DFT results

Formula & Space group & System & Functional & Remark & Work function [eV] \\
\hline
Sc3Ru2Au & P4/mmm & (101) surface, 12.3 Å film & HSE06 hybrid DFT & - & 3.3 \\
Ru3Ga2Al & - & slab cut parallel to the (010) plane, slab thickness ca. 13 Å, Miller indices {110} in the underlying cubic lattice, Si substitution at the outermost Ga positions & DFT (PBEsol) & - & 4.9 \\
Ta5Co & C2/m, #12 & (100) surface plane, 4.8 Å thick film & HSE12s & doubtful & 3.8 \\
ordered Mg2In2.5Ga0.5 & P-1, #2 & (001) surface plane, 13.5 Å thick film & r2SCAN+D3(BJ)-ATM & - & 3.9 \\
ScPt2Zn2Ga2 & R-3m, #166 & (0001) surface plane, 6.9 Å thick film & DFT-LDA & - & 4.3 \\
KAgF5 & C2/m, #12 & (100) surface plane, 8.5 Å thick film & HSE06 hybrid DFT & - & 9.3 \\
AuCu2 & I4_1/amd, #141 & (001) surface plane, 17.2 Å thick film & DFT (PBEsol) & - & 5.0 \\
Y3CuAl3Si2 & P-62m, #189 & (10-10) surface plane, 17.8 Å thick film & r2SCAN meta-GGA & - & 2.9 \\
TaPtCuZn & F-43m, #216 & (110) surface plane, 17.4 Å thick film & AM05 & - & 4.5 \\
SrGa5 & P6/mmm, #191 & (11-20) surface plane, 4.6 Å thick film & optB88-vdW & - & 4.0 \\
MoRu4Co & P-6m2 & (11-20) surface, 4.0 Å film & HSE06 hybrid DFT & doubtful & 4.2 \\
NiCu2Si & I-4m2, #119 & (100) surface plane, 9.0 Å thick film & r2SCAN meta-GGA & - & 4.7 \\
Ir3Co & Imm2, #44 & (100) surface plane, 4.0 Å thick film & r2SCAN meta-GGA & doubtful & 4.8 \\
Ga2Al3O8 & C2/m, #12 & (100) surface plane, 9.0 Å thick film & OFR2 & - & 6.7 \\
Hf5MnFe4 & P4/mmm, #123 & (110) surface plane, 8.8 Å thick film & r2SCAN+rVV10 & - & 4.6 \\
Zr4RuRh & P4/mmm, #123 & (101) surface plane, 6.2 Å thick film & DFT (PBEsol) & - & 3.0 \\
CaRhSb2 & P4/nmm, #129 & (100) surface plane, 8.6 Å thick film & r2SCAN+rVV10 & - & 4.0 \\
NbV2Ga2 & - & slab cut parallel to the (001) plane, ~10 Å slab cut parallel to {110} of the tetragonal parent structure, with W occupying the outermost V sites & HSE06 hybrid DFT & doubtful: the cells may be in different spin or electronic states, so their differences needn't come from the stated change & 4.5 \\
Ag4Sn & I4/m, #87 & (110) surface plane, 9.2 Å thick film & MS-PBEl & - & 3.8 \\
Mg3Pd & P6_3/mmc, #194 & (11-20) surface plane, 9.2 Å thick film & DFT-LDA & - & 4.0 \\
HfZrMo & - & (100) film, about 8 Å thick, with Sc for the outermost Zr & DFT (PBEsol) & - & 3.2 \\
NaPoSe2 & I41/amd & (101) surface, 16.0 Å film & EV93 & - & 3.7 \\
Hf2Ga2Al & Fdd2, #43 & (100) surface plane, 4.7 Å thick film & r2SCAN meta-GGA & - & 4.1 \\
FePt3Ga & C2/c & (001) surface, 4.4 Å film & HSE06 hybrid DFT & - & 5.1 \\
Sc4FeGa & C2/c, #15 & (001) surface plane, 10.6 Å thick film & HSE06 hybrid DFT & - & 3.2 \\
TaCo2B4 & Immm, #71 & (100) surface plane, 7.6 Å thick film & DFT (PBEsol) & - & 5.2 \\
BaMgSnAs2 & Cmc2_1, #36 & (100) surface plane, 6.8 Å thick film & WC & - & 3.3 \\
Hf2MoIn & P4/mmm, #123 & (110) surface plane, 7.2 Å thick film & MGGAC & - & 4.6 \\
Ta4NbC5 & - & (001) film, about 9 Å thick, with Ti for the outermost Ta & HSE06 hybrid DFT & - & 3.9 \\
V7Co & I4/mmm, #139 & (100) surface plane, 10.3 Å thick film & r2SCAN meta-GGA & - & 4.8 \\
RuIr5 & P4/mmm, #123 & (110) surface plane, 7.6 Å thick film & DFT (PBEsol) & - & 5.6 \\
W5Mo & C2/m, #12 & (110) surface plane, 12.0 Å thick film & optB88-vdW & - & 4.3 \\